Calculated properties

Q: What does rVV10 give for LuAt3 (Cmcm)?
A: The lowest zone-center optical phonon frequency (negative if imaginary) is 14.96 cm⁻¹.

Task: estimate the DFT-LDA result for Al3 Ga1 P6 Sc2 (#157).
Answer: enthalpy of formation -0.64 eV atom⁻¹

Task: estimate the PET-MAD-S 1.6 (machine-learned potential) result for NaCuC2 (P4/mmm).
Answer: C44 1.89 GPa and Voigt-Reuss-Hill Poisson ratio ν_VRH 0.302

Q: What does DFT (PBEsol) give for stannite-type CZGS (under uniaxial strain of +2.4% in the [001] direction, other dimensions fixed) (remark: without LO-TO splitting)?
A: The maximum zone-center phonon frequency (no LO-TO splitting) is 356 cm⁻¹.